vdW-DF-C09 run on Mg-Pd-Ag-Au compound Mg₂Pd₅Ag₂Au₃ (C2/m) (remark: doubtful: it includes the strain energy of another functional's geometry) finished: energy of mixing from Mg2Pd5Au5 and Mg2Pd5Ag5 in the C2/m structure = -13.38 meV/atom